Calculated properties

According to r²SCAN+rVV10, a neutral W vacancy (site 1 of 2) in Nb1 S8 Ta1 W2 (No. 156) (supercell size: 36 atoms) has a density of states N(E) averaged over approximately EF ± 0.4 eV of 0.383 states/eV per atom.

At the MACE-MPA-0 (machine-learned potential) level, HfTiGe (P-62m) shows an E_form of -0.69 eV atom⁻¹.

According to PBEsol+SOC, P on the O site in Cl2 H2 Mn1 O1 (No. 62) (x_P = 25%) (remark: doubtful: the moment doesn't fit the electron count, so bands are partly filled on this k-mesh) has a total spin magnetic moment of the cell of 20.2 Bohr magnetons, a maximum local spin moment of 4.454 Bohr magnetons and a largest absolute orbital contribution to an atom's magnetic moment of 0.001 Bohr magnetons.

At the r2SCAN level, K on the Sr site in ordered Sr0.5Ca0.5Ag (No. 123) (1 of 8 replaced) shows a density of states N(E) averaged over approximately EF ± 0.4 eV of 0.648 states/eV per atom.

At the PBEsol level, Sc2SbTe (R3m) shows an E_form of -1.07 eV atom⁻¹.

At the r²SCAN+D3(BJ) level, a 2D form of Br1 Rh1 Te1 (No. 12) (layer number N = 1) shows an E_vac − E_CBM of 4.34 eV.

At the r2SCAN level, Cu1 Pd4 (110) (No. 139) (7.7 Å thick film) shows a surface energy per unit area of 1.75 J m⁻².

At the r²SCAN+SOC level, L12 TaCo3 (No. 221) shows a density of states N(E) averaged over approximately EF ± 0.4 eV of 0.801 states/eV per atom.

According to r²SCAN+D3(BJ), Sb substituting for Po (6-fold site) in RaPo3 (P4/mbm) (1 in 24) has a calculated electronic gap between occupied and empty levels of 0.000 eV.

At the SOGGA level, a neutral K interstitial in K4Cu2AsSb (Amm2) (32-atom cell) shows a calculated max. energy gap near EF of 0.745 eV and a calculated electronic gap between occupied and empty levels of 0.000 eV.

At the PET-OMat-S+D3(BJ) (machine-learned potential) level, P2Se3 (C2/m) shows a volume per atom of 21.4 Å³/atom.

According to HSE06, the (110) surface of Ga2NP (Pmc21) (12.1 Å film) has a calculated minimum vertical band gap of 2.027 eV.

According to PBEsol, a (110)-oriented film of Cr3 W1 (approximately 8 Å thick, with Fe on the outermost Cr sites) has a density of states N(E) averaged over approximately EF ± 0.2 eV of 1.069 states/eV per atom, a spin polarisation of the electronic states near the Fermi level of 1.05 % and a maximum local spin moment of 2.695 Bohr magnetons.

According to r2SCAN, a neutral Zn-on-Cd antisite (site 1 of 3) in Cd3 Mg1 Se6 Zn2 (No. 156) (supercell size: 48 atoms) has a calculated max. energy gap near EF of 1.345 eV and a calculated electronic gap between occupied and empty levels of 1.345 eV.

According to HSE06, Bi1 S4 Tl2 Y1 (No. 10) has a calculated max. energy gap near EF of 1.374 eV and a calculated electronic gap between occupied and empty levels of 1.374 eV.

At the r2SCAN level, a (0001)-oriented film of Fe7 Ni2 (t_film ≈ 7 Å, surface ∥ parent {111}_cubic, outermost Fe → Ru) shows a magnetization M of 2.21 Bohr magnetons per atom.